PtAg3 (space group I4/mmm) was studied in r²SCAN, where its cell length a equals 4.083 Å, its unit-cell parameter c equals 7.987 Å, its D_calc equals 12.93 g/cm3, its mean distance to the closest neighbouring atom equals 2.856 Å and its separation of the closest pair of atoms equals 2.856 Å.
Within r²SCAN, GaNiZn (space group Pmmm) is found to have a cell length a of 2.591 Å, a cell parameter along the b axis of 4.064 Å and a unit-cell parameter c of 4.207 Å.